Formula  Space group  Functional  Remark  Bulk modulus B [GPa]
RhAg₄  I4/m, #87  MACE-MPA-0 (machine-learned potential)  -  102
Cd₄ZnS₃Se₂  R3m, #160  PET-OMAD-S (machine-learned potential)  -  58
Ag₂In₂SeTe₃  C2, #5  PET-OMAD-S (machine-learned potential)  -  43
TiPtAl  P6₃/mmc, #194  GGA-PBEsol  -  175
MoPt3Al2  P4/mmm  GGA-PBEsol  -  237
NbMo₃Se₈  P-6m2, #187  rVV10  -  49
NbNiSn  F-43m, #216  HSE  -  160
Nb₄CN₃  Fmm2, #42  HSE  -  335
HfTaCd  P4/nmm, #129  MACE-MPA-0 (machine-learned potential)  doubtful: it relaxed to a cell whose proportions differ from the given one's by over 8%  87
TaTe₂H  R3m, #160  optB88-vdW  -  48
ScGaAl2N4  P3m1  MACE-MPA-0 (machine-learned potential)  -  164
Ca₂RhAgN  P4/mmm, #123  GGA-PBEsol  -  83